α-cristobalite SiO2(101) with 4.9 single silanols per nm², band of the bend of OH bonded to Ta (mixed with the torsion of OH bonded to Ta; Ta-O stretch of OH bonded to Ta; the highest in wavenumber of 3 such; one mode per cell) at the reacting site before the step Ta-O-H* + HfCl4 → Ta-O-HfCl3* + HCl (earlier: TaCl5 binds at O-H and loses Cl as HCl, then H2O replaces the grafted group's Cl with OH, releasing HCl (four times)), 1.6 nm² cell
functional: r2SCAN+rVV10
proportion of the band due to the named motion: 38 %

β-Si3N4(0001) with 6.0 NH2/nm² and 6.0 NH/nm², band of the bend of NH bonded to two Si (the lower in wavenumber of 2 such; one mode per cell) at the reacting site after the step N-H* + N-Hf(NH2)3* → (N)2Hf(NH2)2* + NH3 (earlier: HfCl4 binds at N-H and loses Cl as HCl, then NH3 replaces the grafted group's Cl with NH2, releasing HCl (three times)), lateral cell size 1.5 nm²
functional: r2SCAN+rVV10
remark: the product may have lower forms; less sure, as it couples to atoms that were held
proportion of the band due to the named motion: 53 %